Computed values

[HSE] ferroelectric orthorhombic hafnium oxide, C_{O}–H_{i} pair, ground-state configuration in each charge state (remark: not checked against measurements): lowest principal value of the elastic dipole (positive if it expands the crystal) (charge -1, Fermi level at the valence band top) = 6.4 eV, middle principal value of the elastic dipole (positive if it expands the crystal) (charge -1, Fermi level at the valence band top) = 10.1 eV, highest principal value of the elastic dipole (positive if it expands the crystal) (charge -1, Fermi level at the valence band top) = 13.5 eV
[ωB97X-D3(BJ)] gaseous InCl(NH2)⁻, singlet, anion of: amidochloroindium: Hirshfeld charge on the In atom = -0.06 e, Hirshfeld charge on the Cl atom = -0.53 e, Hirshfeld charge on the amido ligand = -0.41 e
[r2SCAN+rVV10] HfCl4 on an initially clean, non-crystalline InGaZnO4 surface, intact molecule, surface coverage 0.86 nm^-2 (remark: one small patch, and a learned potential made the glass): shortest bond from adsorbate Cl to surface In = 2.58 Å, shortest bond from adsorbate Cl to surface Ga = 2.58 Å, shortest bond from adsorbate Cl to surface Zn = 2.30 Å, shortest bond from adsorbate Hf to surface O = 2.00 Å, largest change in Hf-Cl bond length on adsorption = 0.289 Å
[HISS] monoclinic zirconia, Li_{Zr}, total magnetic moment 1 μB for q = -2 and 0 μB for q = -3 (remark: one charge is never the lowest (negative U); the host also self-traps holes; such barriers missed their lab check, and real ones can be far lower): Marcus capture barrier (hole capture at charge -3) = 0.01 eV
[r²SCAN] As dangling bond (backed by one Al, one Ga and one In) with added H near the interface of Al2O3 on As-terminated In0.5Ga0.5As(001), 0.8 Å into In0.5Ga0.5As from its As-terminated (001) underside, which forms interface 2 with Al2O3 (remark: one site in one model; a lower structure may be missing; not checked against measurements): binding energy (positive if bound) relative to interstitial H 9.1 Å into the In0.5Ga0.5As (Fermi level at the CBM of In0.5Ga0.5As) = 1.24 eV
[RPBE] Al substituting for Ru at the Σ3 (112)[1-10] symmetric tilt grain boundary in CsCl-type RuAl, one antisite atom per 0.87 nm² (remark: not checked against measurements): segregation energy from a substitutional site in bulk RuAl (negative if bound) (most stable site) = -0.64 eV
[ωB97M-V/SMD//B3LYP-D4] the aqueous cleavage of the Si-O bond of Si(CH3)(OH)2-OSiH3 (a cluster model of a low-k organosilicate) by water (helped by F⁻), 3 further explicit waters, etchant at 1 mol/L, associative path (remark: this method missed its lab check): Gibbs energy of the reactant complex relative to the separated reactants (25 °C) = 12.8 kJ/mol, Gibbs energy of the first transition state relative to the separated reactants (Si-O forms, 25 °C) = 72.4 kJ/mol, Gibbs energy of the intermediate relative to the separated reactants (adduct, 25 °C) = 71.2 kJ/mol, Gibbs energy of the second transition state relative to the separated reactants (Si-O breaks and H transfer, 25 °C) = 101.7 kJ/mol, Gibbs energy of the product complex relative to the separated reactants (25 °C) = 21.2 kJ/mol
[HSE] tetragonal Hf0.5Zr0.5O2 in P42/nmc with Y at 6.25% and Ge at 3.12% of the cation sites and O vacancies at 1.56% of the O sites for charge neutrality, unstressed, disorder represented by a single Zr15Hf14Y2GeO63 quasirandom cell (remark: not checked against measurements): mean optical permittivity = 4.51
[BEEF-vdW on rescaled rev-vdW-DF2 geometries] nitrogen atom adsorbed on the (111) surface of molybdenum, 1.9 nitrogen atoms per square nanometre, energetically most favourable site (remark: the same calculation in rev-vdW-DF2 missed its lab check on pure metals): adsorption energy (N taken from gaseous NH3 minus 3/2 H2, negative if exothermic) = -0.51 eV
[GGA-PBEsol] adsorbed antimony cluster of 6 atoms on clean TiN(100), best structure from the search, no reaction with the substrate (remark: the same calculation in r2SCAN+rVV10 missed its lab check): binding energy per atom against isolated adatoms (positive if bound) = 0.17 eV, energy to detach one atom as an isolated adatom = -0.01 eV, binding energy per atom against free atoms (positive if bound) = 2.98 eV, energy to split into adsorbed clusters of 4 and 2 atoms = 0.37 eV, energy to split into adsorbed clusters of 3 and 3 atoms = 0.19 eV
[GGA-PBEsol] (101)-oriented alpha-cristobalite SiO2 with 4.9 Q3 Si-OH surface sites per nm², band of the O-C stretch of CH3 bonded to O (mixed with the skeletal bend at Si bonded to C and three O; 2 modes per cell) at the reacting site after the step O-H* + SiPh(OMe)3 → O-SiPh(OMe)2* + MeOH, 1.6 nm² per periodic cell (remark: such values missed their lab check in r2SCAN+rVV10; the product may have lower forms): harmonic wavenumber (intensity-weighted mean) = 1081 cm-1
[r2SCAN with HSE06 band edges] β-MoSi2 (P6222), interstitial Ti, with the pure elements as reservoirs (remark: an unsure finite-size correction; a lower state may be missing; not checked against measurements): formation energy with Fermi level in mid gap = 7.07 eV, most stable charge with Fermi level in mid gap = 0.00 e